Simulation summary

formula & space group & theory & result \\
\hline
Ti3Rh3Ge2Si & P-62m & r2SCAN & Drude plasma frequency 2.46 eV; rms band velocity at the Fermi level 1.82 ×10⁵ m/s; resistivity–mean free path product (ρλ) 16.5 ×10⁻¹⁶ Ω m²; minimum unscreened plasma frequency 2.00 eV; maximum plasma frequency 3.20 eV; ρ$_{0λ}$ along the best axis 11.1 ×10⁻¹⁶ Ω m² \\
Mg$_{2}$CuAu & Fm$\bar{3}$m & r2SCAN & Drude plasma frequency 8.40 eV; rms band velocity at the Fermi level 12.9 ×10⁵ m/s; resistivity–mean free path product (ρλ) 9.12 ×10⁻¹⁶ Ω m² \\
La8Ir3Au3N & R-3m & r2SCAN & Drude plasma frequency 2.46 eV; rms band velocity at the Fermi level 3.45 ×10⁵ m/s; resistivity–mean free path product (ρλ) 31.1 ×10⁻¹⁶ Ω m²; minimum unscreened plasma frequency 2.24 eV; maximum plasma frequency 2.56 eV; ρ$_{0λ}$ along the best axis 30.0 ×10⁻¹⁶ Ω m² \\
V$_{4}$Al$_{5}$ & I4/mmm & r2SCAN & Drude plasma frequency 2.77 eV; rms band velocity at the Fermi level 3.15 ×10⁵ m/s; resistivity–mean free path product (ρλ) 21.8 ×10⁻¹⁶ Ω m²; minimum unscreened plasma frequency 2.36 eV; maximum plasma frequency 3.44 eV; ρ$_{0λ}$ along the best axis 14.3 ×10⁻¹⁶ Ω m² \\